Relaxed structures from a DFT study of Fe on Si's site at the Si core of the Lomer edge dislocation in SiC (F-43m)

They can include metastable forms and reference structures, such as a clean host or a free molecule. Learned potentials proposed many of the starting structures, and made any amorphous part.

The defect in the dipole's cell (C280FeSi279, charge +1, net moment 3 μB), relaxed in r2SCAN:
560
Lattice="15.3561 -15.482 -1.5404 15.3562 15.482 1.5401 0 0 12.3218" pbc="T T T"
Si 15.314 -13.821 0.001
C 13.917 -12.653 0
C 16.97 -12.725 0
Si 15.748 -9.399 0
Si 18.83 -9.443 -0.001
Si 12.737 -9.321 0
Si 9.728 -9.211 0
C 20.432 -8.352 0
C 14.276 -8.266 0
C 17.315 -8.307 -0.001
C 8.187 -8.197 0
C 11.269 -8.208 -0.001
Si 6.647 -5.168 0.002
Si 9.723 -5.165 0
Si 12.735 -5.075 0
Si 15.733 -4.992 0.001
Si 18.821 -4.949 0
Si 21.966 -4.878 0
Si 25.12 -4.878 0
C 8.182 -4.174 0.001
C 5.177 -4.065 0.008
C 11.192 -4.059 0.001
C 14.163 -3.909 0.001
C 17.213 -3.861 0
C 20.338 -3.791 0
C 26.748 -3.791 0
C 23.543 -3.692 0
Si 9.341 -1.034 0.02
Si 4.178 -0.676 0.007
Si 12.198 -0.675 0.005
Si 1.125 -0.584 0.002
Si 15.25 -0.583 0.002
Si 18.354 -0.516 0.001
Si 28.732 -0.517 0.001
Si 21.55 -0.365 0
Si 25.537 -0.366 0
Si 7.044 -1.025 0.058
C 15.068 -14.907 1.541
Si 14.073 -11.565 1.541
Si 17.123 -11.631 1.54
C 18.76 -10.559 1.54
C 15.664 -10.49 1.54
C 12.677 -10.375 1.541
Si 8.187 -7.188 1.541
Si 11.272 -7.189 1.54
Si 14.288 -7.199 1.54
Si 17.327 -7.195 1.541
Si 20.435 -7.202 1.54
Si 23.543 -7.204 1.54
C 6.64 -6.179 1.54
C 9.732 -6.177 1.539
C 12.776 -6.12 1.54
C 15.788 -6.085 1.541
C 18.866 -6.075 1.54
C 21.987 -6.034 1.54
Si 8.185 -3.176 1.548
Si 5.249 -3.019 1.548
Si 11.127 -3.02 1.544
Si 14.042 -2.823 1.541
Si 17.097 -2.76 1.541
Si 20.256 -2.667 1.541
Si 26.83 -2.667 1.541
Si 23.543 -2.537 1.541
C 9.605 -2.054 1.546
C 3.932 -1.76 1.541
C 12.444 -1.76 1.541
C 15.463 -1.671 1.541
C 18.558 -1.612 1.541
C 28.529 -1.612 1.541
C 21.77 -1.481 1.541
C 25.316 -1.481 1.541
Si 10.141 1.442 1.546
Si 3.048 1.6 1.542
Si 13.327 1.599 1.542
Si 16.417 1.661 1.541
Si 19.438 1.756 1.541
Si 27.649 1.757 1.541
Si 22.255 2.083 1.541
Si 24.833 2.084 1.541
C 8.186 2.415 1.543
C 4.781 2.66 1.543
C 11.593 2.658 1.542
C 14.761 2.757 1.541
C 17.814 2.829 1.541
C 20.701 3.046 1.541
C 26.387 3.047 1.541
C 23.544 3.32 1.541
Si 6.622 5.952 1.542
Si 9.752 5.951 1.542
Si 12.902 6.04 1.541
Si 15.982 6.083 1.54
Si 18.992 6.16 1.54
Si 22.001 6.271 1.54
C 8.187 7.114 1.541
C 11.298 7.13 1.541
C 14.416 7.176 1.54
C 17.454 7.216 1.54
C 20.46 7.273 1.54
Si 18.991 10.403 1.543
Si 12.909 10.533 1.541
Si 15.996 10.489 1.542
C 14.516 11.621 1.541
C 17.565 11.571 1.543
C 6.77 -2.051 1.565
Si 6.237 1.449 1.552
Si 15.313 -13.821 3.08
C 13.917 -12.653 3.081
C 16.97 -12.725 3.081
Si 15.748 -9.399 3.081
Si 18.83 -9.443 3.082
Si 12.737 -9.321 3.081
Si 9.729 -9.211 3.081
C 20.432 -8.352 3.081
C 14.276 -8.266 3.081
C 17.315 -8.307 3.082
C 8.187 -8.197 3.081
C 11.269 -8.207 3.081
Si 6.647 -5.168 3.081
Si 9.726 -5.167 3.081
Si 12.737 -5.076 3.081
Si 15.733 -4.991 3.081
Si 18.821 -4.949 3.081
Si 21.966 -4.878 3.081
Si 25.12 -4.878 3.081
C 8.187 -4.184 3.081
C 5.176 -4.066 3.081
C 11.197 -4.063 3.081
C 14.163 -3.908 3.081
C 17.214 -3.861 3.081
C 20.338 -3.791 3.081
C 26.748 -3.791 3.081
C 23.543 -3.692 3.081
Si 7.039 -1.033 3.081
Si 9.339 -1.037 3.081
Si 4.177 -0.675 3.081
Si 12.2 -0.676 3.081
Si 1.124 -0.583 3.081
Si 15.251 -0.583 3.081
Si 18.355 -0.516 3.081
Si 28.732 -0.516 3.081
Si 21.55 -0.365 3.081
Si 25.536 -0.365 3.081
C 5.899 0.382 3.08
C 10.478 0.378 3.081
C 2.8 0.515 3.081
C 13.575 0.515 3.081
C 16.663 0.576 3.081
C 19.76 0.672 3.081
C 27.327 0.672 3.081
C 22.725 1.067 3.081
C 24.362 1.067 3.081
Si 8.188 3.587 3.081
Si 4.907 3.77 3.081
Si 11.467 3.766 3.081
Si 14.607 3.851 3.081
Si 17.657 3.916 3.081
Si 20.608 4.097 3.081
Si 26.478 4.098 3.081
Si 23.543 4.285 3.081
C 6.597 4.788 3.081
C 9.778 4.787 3.081
C 12.97 4.922 3.081
C 16.066 4.992 3.081
C 19.053 5.106 3.081
C 22.013 5.268 3.081
C 25.074 5.268 3.081
Si 11.295 8.28 3.081
Si 14.404 8.287 3.081
Si 17.441 8.282 3.081
Si 20.457 8.291 3.081
C 9.742 9.448 3.081
C 12.863 9.407 3.081
C 15.942 9.397 3.081
C 18.952 9.36 3.081
Si 14.633 12.722 3.081
Si 17.688 12.658 3.082
C 16.268 13.811 3.081
C 15.069 -14.907 4.621
Si 14.075 -11.566 4.621
Si 17.126 -11.634 4.622
C 18.765 -10.566 4.624
C 15.667 -10.492 4.622
C 12.678 -10.375 4.622
Si 8.187 -7.188 4.622
Si 11.272 -7.189 4.623
Si 14.288 -7.199 4.622
Si 17.327 -7.195 4.622
Si 20.435 -7.202 4.621
Si 23.543 -7.204 4.621
C 6.64 -6.179 4.622
C 9.732 -6.176 4.623
C 12.776 -6.119 4.622
C 15.788 -6.084 4.621
C 18.867 -6.075 4.621
C 21.988 -6.034 4.621
Si 8.185 -3.176 4.614
Si 5.249 -3.019 4.614
Si 11.127 -3.019 4.618
Si 14.042 -2.823 4.62
Si 17.097 -2.76 4.621
Si 20.256 -2.666 4.621
Si 26.83 -2.667 4.621
Si 23.543 -2.537 4.621
C 6.77 -2.051 4.597
C 9.604 -2.054 4.617
C 3.932 -1.76 4.62
C 12.444 -1.76 4.621
C 15.463 -1.671 4.621
C 18.558 -1.612 4.621
C 28.529 -1.612 4.621
C 21.77 -1.481 4.621
C 25.316 -1.481 4.621
Si 6.236 1.449 4.609
Si 10.14 1.442 4.616
Si 3.048 1.6 4.619
Si 13.327 1.599 4.62
Si 16.417 1.662 4.621
Si 19.438 1.757 4.621
Si 27.649 1.757 4.621
Si 22.255 2.083 4.621
Si 24.833 2.084 4.621
C 8.186 2.415 4.618
C 4.781 2.66 4.618
C 11.593 2.658 4.62
C 14.761 2.757 4.621
C 17.814 2.829 4.621
C 20.701 3.046 4.621
C 26.387 3.047 4.621
C 23.544 3.321 4.621
Si 6.622 5.952 4.62
Si 9.752 5.951 4.62
Si 12.901 6.04 4.621
Si 15.982 6.083 4.621
Si 18.992 6.159 4.621
Si 22.002 6.271 4.621
C 8.187 7.114 4.621
C 11.298 7.13 4.621
C 14.416 7.176 4.621
C 17.453 7.215 4.621
C 20.46 7.272 4.621
Si 18.993 10.405 4.621
Si 12.909 10.533 4.621
Si 15.997 10.491 4.621
C 14.516 11.621 4.621
C 17.567 11.574 4.621
Si 7.044 -1.024 6.104
Si 9.341 -1.034 6.143
C 5.904 0.386 6.145
Si 15.318 -13.822 6.161
C 13.92 -12.654 6.161
C 16.979 -12.73 6.162
Si 15.75 -9.399 6.162
Si 18.832 -9.445 6.162
Si 12.738 -9.322 6.162
Si 9.729 -9.211 6.162
C 20.433 -8.353 6.161
C 14.277 -8.267 6.162
C 17.316 -8.308 6.162
C 8.187 -8.197 6.162
C 11.269 -8.208 6.163
Si 6.647 -5.168 6.16
Si 9.723 -5.164 6.163
Si 12.735 -5.075 6.162
Si 15.733 -4.992 6.161
Si 18.821 -4.949 6.161
Si 21.966 -4.878 6.161
Si 25.12 -4.878 6.161
C 8.182 -4.173 6.162
C 5.177 -4.064 6.154
C 11.192 -4.059 6.161
C 14.162 -3.908 6.161
C 17.213 -3.861 6.161
C 20.338 -3.791 6.161
C 26.748 -3.791 6.161
C 23.543 -3.692 6.161
Si 4.178 -0.676 6.155
Si 12.198 -0.675 6.157
Si 1.125 -0.584 6.16
Si 15.25 -0.583 6.16
Si 18.354 -0.516 6.161
Si 28.732 -0.516 6.161
Si 21.55 -0.365 6.161
Si 25.537 -0.365 6.161
C 10.473 0.381 6.158
C 2.804 0.515 6.16
C 13.573 0.516 6.161
C 16.662 0.576 6.161
C 19.759 0.672 6.161
C 27.328 0.672 6.161
C 22.725 1.067 6.161
C 24.362 1.067 6.161
Si 8.188 3.591 6.153
Si 4.916 3.761 6.159
Si 11.464 3.764 6.16
Si 14.605 3.85 6.161
Si 17.656 3.916 6.161
Si 20.608 4.097 6.161
Si 26.479 4.098 6.161
Si 23.544 4.285 6.161
C 6.598 4.786 6.16
C 9.777 4.787 6.16
C 12.968 4.92 6.162
C 16.065 4.991 6.162
C 19.053 5.106 6.162
C 22.013 5.267 6.162
C 25.074 5.268 6.162
Si 11.295 8.28 6.161
Si 14.403 8.287 6.161
Si 17.441 8.282 6.161
Si 20.457 8.291 6.162
C 9.742 9.448 6.161
C 12.863 9.407 6.161
C 15.942 9.397 6.161
C 18.952 9.36 6.161
Si 14.633 12.722 6.161
Si 17.688 12.658 6.16
C 16.268 13.811 6.161
C 6.761 -2.033 7.605
C 15.076 -14.906 7.701
Si 14.076 -11.566 7.702
Si 17.129 -11.635 7.701
C 18.768 -10.568 7.701
C 15.669 -10.493 7.702
C 12.679 -10.376 7.702
Si 8.185 -7.187 7.702
Si 11.27 -7.189 7.702
Si 14.288 -7.199 7.702
Si 17.327 -7.195 7.701
Si 20.436 -7.202 7.701
Si 23.543 -7.204 7.701
C 6.64 -6.175 7.703
C 9.73 -6.174 7.704
C 12.775 -6.119 7.702
C 15.787 -6.084 7.701
C 18.867 -6.076 7.701
C 21.988 -6.035 7.701
Si 8.184 -3.165 7.699
Si 5.237 -3.022 7.688
Si 11.132 -3.024 7.699
Si 14.045 -2.827 7.7
Si 17.097 -2.76 7.701
Si 20.256 -2.667 7.701
Si 26.83 -2.667 7.701
Si 23.543 -2.537 7.701
C 9.599 -2.04 7.692
C 3.924 -1.764 7.693
C 12.442 -1.761 7.698
C 15.461 -1.671 7.701
C 18.556 -1.612 7.701
C 28.529 -1.612 7.701
C 21.77 -1.481 7.701
C 25.316 -1.481 7.701
Si 6.288 1.437 7.67
Si 10.115 1.45 7.686
Si 3.06 1.594 7.699
Si 13.317 1.601 7.698
Si 16.413 1.662 7.701
Si 19.437 1.756 7.701
Si 27.651 1.757 7.701
Si 22.255 2.083 7.701
Si 24.833 2.084 7.701
C 8.189 2.414 7.692
C 4.8 2.64 7.706
C 11.581 2.653 7.702
C 14.754 2.756 7.702
C 17.811 2.828 7.702
C 20.7 3.046 7.702
C 26.388 3.046 7.702
C 23.544 3.32 7.701
Si 6.624 5.95 7.701
Si 9.751 5.95 7.701
Si 12.9 6.04 7.702
Si 15.981 6.083 7.702
Si 18.992 6.16 7.702
Si 22.001 6.271 7.702
C 8.187 7.113 7.701
C 11.297 7.129 7.702
C 14.415 7.176 7.702
C 17.454 7.216 7.703
C 20.46 7.273 7.702
Si 18.991 10.404 7.7
Si 12.908 10.533 7.701
Si 15.995 10.489 7.7
C 14.516 11.621 7.701
C 17.565 11.571 7.699
Si 15.318 -13.822 9.242
C 13.92 -12.654 9.241
C 16.979 -12.73 9.24
Si 15.749 -9.4 9.241
Si 18.832 -9.445 9.24
Si 12.738 -9.322 9.242
Si 9.728 -9.211 9.242
C 20.433 -8.353 9.241
C 14.277 -8.267 9.241
C 17.316 -8.308 9.241
C 8.186 -8.197 9.242
C 11.269 -8.208 9.242
Si 6.646 -5.163 9.242
Si 9.72 -5.161 9.242
Si 12.735 -5.076 9.242
Si 15.733 -4.992 9.242
Si 18.821 -4.949 9.241
Si 21.966 -4.878 9.242
Si 25.12 -4.878 9.242
C 8.179 -4.16 9.242
C 11.191 -4.056 9.242
C 5.183 -4.047 9.242
C 14.161 -3.908 9.242
C 17.213 -3.861 9.242
C 20.338 -3.791 9.242
C 26.748 -3.791 9.242
C 23.543 -3.692 9.242
Fe 6.961 -1.149 9.242
Si 9.381 -1.089 9.243
Si 4.171 -0.719 9.241
Si 12.208 -0.701 9.242
Si 1.126 -0.591 9.242
Si 15.248 -0.588 9.242
Si 18.353 -0.517 9.242
Si 28.733 -0.518 9.242
Si 21.549 -0.366 9.242
Si 25.537 -0.366 9.242
C 5.934 0.384 9.24
C 10.393 0.395 9.242
C 2.824 0.512 9.242
C 13.552 0.52 9.242
C 16.655 0.577 9.242
C 19.757 0.672 9.242
C 27.33 0.672 9.242
C 22.725 1.067 9.242
C 24.363 1.067 9.242
Si 8.187 3.588 9.242
Si 4.92 3.757 9.242
Si 11.462 3.763 9.242
Si 14.603 3.85 9.242
Si 17.655 3.916 9.242
Si 20.608 4.097 9.242
Si 26.479 4.097 9.242
Si 23.543 4.284 9.242
C 6.6 4.784 9.242
C 9.775 4.784 9.242
C 12.966 4.919 9.242
C 16.063 4.99 9.242
C 19.052 5.105 9.242
C 22.013 5.267 9.242
C 25.074 5.267 9.242
Si 11.295 8.28 9.242
Si 14.404 8.287 9.242
Si 17.442 8.284 9.242
Si 20.458 8.292 9.242
C 9.742 9.447 9.242
C 12.863 9.407 9.242
C 15.943 9.398 9.242
C 18.954 9.364 9.243
Si 14.632 12.721 9.241
Si 17.681 12.652 9.238
C 16.267 13.81 9.241
C 15.07 -14.907 10.782
Si 14.075 -11.566 10.782
Si 17.126 -11.634 10.781
C 18.765 -10.566 10.778
C 15.667 -10.492 10.781
C 12.678 -10.376 10.782
Si 8.185 -7.187 10.781
Si 11.27 -7.189 10.781
Si 14.287 -7.199 10.781
Si 17.326 -7.195 10.781
Si 20.435 -7.202 10.782
Si 23.543 -7.204 10.782
C 6.64 -6.175 10.781
C 9.73 -6.174 10.78
C 12.775 -6.119 10.781
C 15.787 -6.084 10.781
C 18.866 -6.075 10.781
C 21.988 -6.034 10.782
Si 8.184 -3.166 10.786
Si 5.237 -3.023 10.796
Si 11.132 -3.024 10.785
Si 14.045 -2.828 10.784
Si 17.097 -2.76 10.782
Si 20.256 -2.667 10.782
Si 26.83 -2.667 10.782
Si 23.543 -2.537 10.782
C 9.6 -2.041 10.792
C 3.925 -1.764 10.79
C 12.443 -1.762 10.785
C 15.461 -1.671 10.782
C 18.556 -1.612 10.782
C 28.529 -1.612 10.782
C 21.77 -1.481 10.782
C 25.316 -1.481 10.782
Si 6.289 1.436 10.812
Si 10.115 1.45 10.797
Si 3.06 1.594 10.784
Si 13.317 1.601 10.786
Si 16.413 1.661 10.783
Si 19.437 1.756 10.782
Si 27.651 1.757 10.782
Si 22.255 2.083 10.782
Si 24.833 2.083 10.782
C 8.189 2.414 10.791
C 4.801 2.639 10.776
C 11.581 2.653 10.782
C 14.754 2.755 10.782
C 17.811 2.828 10.782
C 20.7 3.046 10.782
C 26.388 3.046 10.782
C 23.544 3.32 10.782
Si 6.624 5.95 10.783
Si 9.751 5.95 10.783
Si 12.901 6.04 10.782
Si 15.982 6.083 10.782
Si 18.992 6.159 10.782
Si 22.001 6.27 10.782
C 8.187 7.113 10.782
C 11.297 7.129 10.782
C 14.415 7.176 10.782
C 17.454 7.216 10.782
C 20.46 7.273 10.782
Si 18.996 10.41 10.782
Si 12.909 10.533 10.782
Si 15.996 10.489 10.782
C 14.516 11.621 10.782
C 17.567 11.574 10.782
C 6.762 -2.035 10.879
C 5.905 0.386 12.338
C 10.473 0.381 12.325
C 2.804 0.515 12.323
C 13.573 0.516 12.323
C 16.662 0.576 12.322
C 19.759 0.672 12.322
C 27.328 0.672 12.322
C 22.725 1.067 12.322
C 24.362 1.067 12.322
Si 8.188 3.591 12.33
Si 4.916 3.761 12.324
Si 11.464 3.764 12.324
Si 14.605 3.85 12.322
Si 17.656 3.916 12.322
Si 20.608 4.097 12.322
Si 26.479 4.097 12.322
Si 23.543 4.284 12.322
C 6.598 4.786 12.323
C 9.777 4.787 12.324
C 12.968 4.92 12.322
C 16.065 4.991 12.322
C 19.053 5.106 12.322
C 22.013 5.267 12.322
C 25.074 5.267 12.322
Si 11.295 8.28 12.322
Si 14.404 8.288 12.322
Si 17.442 8.284 12.321
Si 20.458 8.292 12.322
C 9.742 9.448 12.322
C 12.863 9.407 12.322
C 15.943 9.398 12.322
C 18.955 9.364 12.321
Si 14.632 12.721 12.323
Si 17.682 12.652 12.326
C 16.268 13.81 12.323
